Computed values

At the HSE06 hybrid DFT level, Hg5BeS3Se3 (P3m1) shows a calculated VBM–CBM gap of 0.2 eV.